With r2SCAN, we obtain for an interstitial platinum atom (Pt(i)) in monoclinic ordered Ga0.125Al0.875N [Cm, monoclinic] (alloy with an ordered atomic arrangement) (remark: the spin is unsure; a lower state may be missing) a unpaired electrons (charge -2) of 0.0, a local moment on the Pt atom (charge +3, in its PAW sphere) of 0.39 μB, a local moment on the Pt atom (charge +1, in its PAW sphere) of 0.46 μB and a local moment on the Pt atom (charge -1, in its PAW sphere) of 0.01 μB.